{"formula": "ZrTaSe2Te2", "sg": "P-3m1", "case": "Nb substituting for Ta, 14.3% Nb", "xc": "r2SCAN+D3(BJ)", "remark": "doubtful: the cells may differ in a second way, such as a distortion that only some of them made, so their differences needn't come from the stated change", "density of states within about 0.4 eV of the Fermi level [states/eV per atom]": 0.382}
{"formula": "O6Ta3W", "sg": "R3", "case": "vanadium on the tantalum site (site 3 of 3), substitution level 1/12", "xc": "HSE06", "remark": "doubtful: the cells may differ in a second way, such as a distortion that only some of them made, so their differences needn't come from the stated change", "density of states within about 0.4 eV of the Fermi level [states/eV per atom]": 0.066}
{"formula": "Hf2ZrTiN4", "sg": "P3m1", "case": "S substituting for N (next to 6 Hf), 1 in 16", "xc": "r2SCAN", "density of states within about 0.4 eV of the Fermi level [states/eV per atom]": 0.298}
{"formula": "Al4Ir3NiY2", "sg": "P-4m2", "case": "neutral nickel self-interstitial (Ni_i), cell size N_atoms = 30", "xc": "HISS", "density of states within about 0.4 eV of the Fermi level [states/eV per atom]": 0.379}
{"formula": "Y4BiTe3", "sg": "Cmmm", "xc": "r2SCAN", "density of states within about 0.4 eV of the Fermi level [states/eV per atom]": 0.501, "shear modulus (Hill average) [GPa]": 30.31, "Young's modulus (Hill average) [GPa]": 78.47, "Poisson's ratio (Hill average)": 0.294, "longitudinal speed of sound in a polycrystal [km/s]": 3.974, "transverse speed of sound in a polycrystal [km/s]": 2.146}
{"formula": "C8Si5Ta3", "sg": "Pm", "case": "gallium on the silicon site (GaSi) (site 4 of 5), substitution level 1/10", "xc": "r2SCAN+SOC", "density of states within about 0.4 eV of the Fermi level [states/eV per atom]": 0.338}
{"formula": "Zr2AlN", "sg": "R-3m", "case": "neutral Al-on-Zr antisite, 52-atom cell", "xc": "optB88-vdW", "density of states within about 0.4 eV of the Fermi level [states/eV per atom]": 0.391}
{"formula": "CdHgPb2Se8Sn4", "sg": "P2/m", "xc": "WC", "density of states within about 0.4 eV of the Fermi level [states/eV per atom]": 0.200}
{"formula": "BPt2Rh4Sc2", "sg": "I4/mmm", "case": "aluminum on the boron site (AlB), substitution level 1/4", "xc": "r2SCAN", "density of states within about 0.4 eV of the Fermi level [states/eV per atom]": 0.661}
{"formula": "gray antimony (Sb)", "case": "substitutional lithium atom (LiSb), substitution level 1/32", "xc": "r2SCAN", "density of states within about 0.4 eV of the Fermi level [states/eV per atom]": 0.235}
{"formula": "IrSeTeZr6", "sg": "P-62c", "xc": "r2SCAN", "density of states within about 0.4 eV of the Fermi level [states/eV per atom]": 0.624, "energy of mixing from Zr6IrTe2 and Zr6IrSe2 in the P-62m structure [meV/atom]": 13.12}
{"formula": "ZrPd5As", "sg": "P4/mmm", "case": "neutral As vacancy, 28-atom cell", "xc": "r2SCAN", "density of states within about 0.4 eV of the Fermi level [states/eV per atom]": 0.249}
{"formula": "Fe2Si3Zr3", "sg": "Cmcm", "case": "tin on the silicon site (SnSi) (next to 2 Fe and 7 Zr), substitution level 1/18", "xc": "LDA", "density of states within about 0.4 eV of the Fermi level [states/eV per atom]": 0.835}
{"formula": "CN4Nb4Ta", "sg": "I4mm", "case": "neutral nitrogen vacancy (VN) (site 4 of 4), cell size N_atoms = 50", "xc": "r2SCAN", "remark": "doubtful: the average over energy may be far from the value at the Fermi level itself, and can even change the other way", "density of states within about 0.4 eV of the Fermi level [states/eV per atom]": 0.358}
{"formula": "GaIn6Sb7", "sg": "C2/m", "case": "tin on the indium site (SnIn) (site 1 of 3), substitution level 1/18", "xc": "LDA", "density of states within about 0.4 eV of the Fermi level [states/eV per atom]": 0.592}
{"formula": "Al5AsN2Sb2", "sg": "Imm2", "xc": "r2SCAN", "density of states within about 0.4 eV of the Fermi level [states/eV per atom]": 0.203}
{"formula": "C2TaV", "sg": "P4mm", "case": "neutral tantalum-on-vanadium antisite (Ta_V) (site 3 of 3), cell size N_atoms = 48", "xc": "vdW-DF3-opt1", "density of states within about 0.4 eV of the Fermi level [states/eV per atom]": 0.454}
{"formula": "C6NbTa3V2", "sg": "P3m1", "xc": "HSE06", "density of states within about 0.4 eV of the Fermi level [states/eV per atom]": 0.311}
{"formula": "Al4Ba2Ga3Ge", "sg": "P-4m2", "case": "copper on the germanium site (CuGe), substitution level 1/4", "xc": "HSE06", "density of states within about 0.4 eV of the Fermi level [states/eV per atom]": 0.223}
{"formula": "NbNi2Zn3", "sg": "P4/mmm", "xc": "PBEsol", "density of states within about 0.4 eV of the Fermi level [states/eV per atom]": 0.546}
{"formula": "Bi2Te3-type In2Te3", "sg": "R-3m", "case": "gallium on the indium site (GaIn), substitution level 1/14", "xc": "rVV10", "density of states within about 0.4 eV of the Fermi level [states/eV per atom]": 0.400}
{"formula": "PtNb2S4Se2", "sg": "C2/m", "case": "neutral Pt-on-S antisite (next to 3 Nb), 27-atom cell", "xc": "HSE06", "density of states within about 0.4 eV of the Fermi level [states/eV per atom]": 0.100}
{"formula": "CoCu3Ni6Ru5", "sg": "P31m", "xc": "PBEsol", "density of states within about 0.4 eV of the Fermi level [states/eV per atom]": 1.172, "spin polarisation near the Fermi level [%]": -6.13, "largest spin moment on one atom [μB]": 0.682, "energy of mixing from Co2Ni2Cu and Ru2Ni2Cu in the P-3m1 structure [meV/atom]": 11.05}
{"formula": "CoCuIn2", "sg": "P4/mmm", "xc": "r2SCAN", "density of states within about 0.4 eV of the Fermi level [states/eV per atom]": 0.382, "largest spin moment on one atom [μB]": 1.143}
{"formula": "Cu4In2MgTi", "sg": "P4/mmm", "case": "neutral indium-on-copper antisite (InCu), cell size N_atoms = 32", "xc": "r2SCAN", "density of states within about 0.4 eV of the Fermi level [states/eV per atom]": 0.324}
{"formula": "S5TeTi3", "sg": "P31m", "xc": "BEEF-vdW", "density of states within about 0.4 eV of the Fermi level [states/eV per atom]": 0.347}
{"formula": "Ni3AuC", "sg": "Pm-3m", "case": "Ga substituting for Au, 1 in 8", "xc": "optB86b-vdW", "density of states within about 0.4 eV of the Fermi level [states/eV per atom]": 0.806, "largest spin moment on one atom [μB]": 0.000}
{"formula": "ScPd14Au", "sg": "P4/mmm", "case": "neutral Pd vacancy (site 3 of 5), 32-atom cell", "xc": "r2SCAN+SOC", "density of states within about 0.4 eV of the Fermi level [states/eV per atom]": 1.269}
{"formula": "B2LaNi8Zr", "sg": "P6/mmm", "case": "copper on the nickel site (CuNi) (12-fold site), substitution level 1/24", "xc": "r2SCAN+SOC", "density of states within about 0.4 eV of the Fermi level [states/eV per atom]": 0.588}
{"formula": "NbRhPtPd", "sg": "I-4m2", "case": "neutral Rh vacancy, 32-atom cell", "xc": "mTASK", "density of states within about 0.4 eV of the Fermi level [states/eV per atom]": 0.568}
{"formula": "NbMn4P2", "sg": "P42/mnm", "case": "(001) surface, 7.2 Å film", "xc": "HISS", "density of states within about 0.4 eV of the Fermi level [states/eV per atom]": 0.312}
{"formula": "Au2Nb", "sg": "Cmcm", "xc": "OFR2", "density of states within about 0.4 eV of the Fermi level [states/eV per atom]": 0.606}